zinc nickel fluoride (ZnNiF5) in C2/c by r²SCAN+U => magnetic moment per atom 0.00 μB per atom
lithium scandium neptunium fluoride (Li2ScNpF8) in C2 by r2SCAN => magnetic moment per atom 0.33 μB per atom
barium selenide (Ba6Se5) in C2/m by r²SCAN+rVV10 => magnetic moment per atom 0.08 μB per atom
potassium thallium silver bromide (K2TlAgBr5) in Cmc2_1 by r²SCAN+rVV10 => magnetic moment per atom 0.00 μB per atom
barium zirconium niobium oxide (Ba3ZrNb2O9) in P-3m1 by r2SCAN => magnetic moment per atom 0.03 μB per atom
zirconium vanadium palladium arsenide (Zr2VPd4As4) in Pm by r2SCAN => magnetic moment per atom 0.00 μB per atom
cesium potassium chromium chloride (CsK2CrCl8) in P2/m by r²SCAN+U+rVV10 => magnetic moment per atom 0.18 μB per atom
LiCoRhF6 in P42nm by r²SCAN+U => magnetic moment per atom 0.00 μB per atom
Rh-Cu compound Rh3Cu5 in R-3m by r2SCAN => magnetic moment per atom 0.12 μB per atom
Nb-Fe-Al compound Nb6FeAl in Pm-3 by r2SCAN => magnetic moment per atom 0.00 μB per atom
Co-Ni-Pt compound Co4Ni7Pt in P-1 by r2SCAN => magnetic moment per atom 1.08 μB per atom
KNiVO4·H2O in Pmn2_1 by r²SCAN+U => magnetic moment per atom 0.00 μB per atom
Y3S2 in R-3c by r2SCAN => magnetic moment per atom 0.00 μB per atom
Ti3WGa2 in P4/mmm by r2SCAN => magnetic moment per atom 0.09 μB per atom
CeMn2Ge2 in I4/mmm by r2SCAN => magnetic moment per atom 0.00 μB per atom; vs observed: saturation moment per atom = 0.62 μB (ThCr2Si2 type, powder, 4.2 K, at 20 kOe, Faraday method)
Rb2ZnNp3O12 in C2/m by r²SCAN+U => magnetic moment per atom 0.06 μB per atom
cesium manganese zirconium sulfide (CsMnZrS3) in Cmcm by r²SCAN+rVV10 => magnetic moment per atom 0.67 μB per atom
barium chromium oxide (Ba3Cr2O6) in R-3c by r²SCAN+U => magnetic moment per atom 0.00 μB per atom
thorium cobalt silicide (ThCo9Si2) in I4_1/amd by r2SCAN => magnetic moment per atom 1.05 μB per atom
Cl2O2Zn in P-1 by r²SCAN+rVV10 => magnetic moment per atom 0.00 μB per atom
yttrium zirconium oxide (Y3ZrO6) in R-3 by r2SCAN => magnetic moment per atom 0.00 μB per atom
eveite AsHMn2O5 by r²SCAN+U => magnetic moment per atom 0.00 μB per atom
sodium vanadium chloride (NaV2Cl6) in C2/m by r²SCAN+U => magnetic moment per atom 0.56 μB per atom
cobalt palladium tin selenide (Co2PdSn4Se12) in C2/m by r²SCAN+rVV10 => magnetic moment per atom 0.00 μB per atom